[PBE] In₄BaSi₃ in #123 (remark: without LO-TO splitting): maximum zone-center phonon frequency (no LO-TO splitting) = 339 cm^-1
[CHGNet 0.3.0 (machine-learned potential)] NiPdGeSi in #11 (remark: doubtful: it relaxed to a cell whose proportions differ from the given one's by over 8%): mean atomic volume = 14.7 Å³ per atom